NbRu₃ in P6₃/mmc / rev-vdW-DF2 / density of states within about 0.2 eV of the Fermi level 1.328 states/eV per atom
Fe₄Hf₅Ta in P4/mmm / DFT-HSE06 / calculated band gap 0.00 eV
wolframite-type indium tantalate, Y atom occupying a Ta lattice site, 1-in-4 replacement / DFT-r2SCAN / net spin moment of the cell 2 μB / largest spin moment on one atom 0.597 μB
Mg₂Se₃Te₃Zn₄ in Cm, I atom occupying a Te lattice site (next to 4 Zn), 1-in-9 replacement / r2SCAN+SOC (remark: doubtful) / substitution energy 1.37 eV
Co₃NiRh₂ in C2/m / DFT (LDA) / density of states within about 0.4 eV of the Fermi level 1.518 states/eV per atom / spin polarisation near the Fermi level -11.57 % / largest spin moment on one atom 1.618 μB
MgPb₃Se₂Te₂ in R3m, neutral Pb-on-Te antisite defect (next to 6 Pb), pure-element reservoirs, 32-atom supercell / DFT-PBEsol / defect formation energy 2.35 eV
ordered Ta₀.₅Nb₁.₅NiSi₂ in Cm / MACE-MPA-0 (machine-learned potential) / bulk modulus 221 GPa
HfS₆VZr in Cm, nanosheet, 1L / DFT (LDA) / density of states within about 0.2 eV of the Fermi level 0.515 states/eV per atom / spin polarisation near the Fermi level 98.94 % / largest spin moment on one atom 0.982 μB
AgBa, (010)-oriented film, around 10 angstroms thick, outermost silver swapped out for gold / optB88-vdW / work function 1.59 eV
BaPtNiAl5 in Imm2, (010) surface, 14.4 Å film / r2SCAN+rVV10 (remark: doubtful: it includes the strain energy of another functional's geometry) / surface energy 1.41 J/m²
Ba2CuO3 in C2/m / HSE12s (remark: doubtful: a missing or small moment may come from starting with too little spin, or none) / calculated band gap 0.00 eV
Pd₃Pt₄ in Immm, (100) face, t_film = 5.5 Å / DFT-HSE06 / work function 5.47 eV
zinc metagermanate (ZnGeO₃) in Pnma, Pt atom occupying a Zn lattice site, 1-in-8 replacement / DFT-HSE06 / calculated widest gap near the Fermi level 1.876 eV / calculated gap between filled and empty levels 1.876 eV
Au2Zn3Sn2 in P63/mmc, Ga substituting for Au (11-fold site), 1 in 12 / DFT-HSE06 (remark: doubtful) / substitution energy 0.94 eV
ordered Hf₀.₇₅Zr₀.₂₅TiMnRu in P4̄3m / DFT-PBEsol / energy of formation -0.44 eV per atom
As₂Au₄PdSn in Immm / DFT-HSE06 / volume 19.2 Å³ per atom
TaPd in P4/nmm, (110) surface, 7.0 Å film / DFT-PBEsol / density of states within about 0.2 eV of the Fermi level 0.826 states/eV per atom
Bi₃Mg₄ in I4̄3d, neutral interstitial C atom, 28-atom simulation cell, Bi-rich chemical potentials / DFT-r2SCAN / defect formation energy 2.36 eV
Ti4TaAl5 in P4/mmm, Ga substituting for Al (site 2 of 3), 1 in 20 / DFT-r2SCAN / lattice constant a 2.813 Å / lattice constant c 20.38 Å / mean distance from the doped site to its 12 nearest neighbours 2.846 Å / change in volume per atom -0.122 %
PdIn in Pm-3m, Fe substituting for Pd, 1 in 16 / r2SCAN+rVV10 (remark: doubtful) / net spin moment of the cell 2.207 μB
ordered Ga₁.₅Al₀.₅NP in R3m, (112̄0) face, t_film = 5.3 Å / r2SCAN+SOC / calculated smallest direct gap 1.121 eV
trigonal ErK₃O₈V₂, Ti atom occupying a vanadium lattice site, 25% Ti doping / DFT-PBEsol / net spin moment of the cell 7 μB / largest spin moment on one atom 3.068 μB
ordered W₀.₆Mo₀.₄Ge₀.₄Si₁.₆ in C2/m / DFT-HSE06 / density of states within about 0.4 eV of the Fermi level 0.069 states/eV per atom
MoV₃ in Cmcm, (001) face, t_film = 8.6 Å / vdW-DF3-opt2 (remark: doubtful: it includes the strain energy of another functional's geometry) / surface energy 2.78 J/m²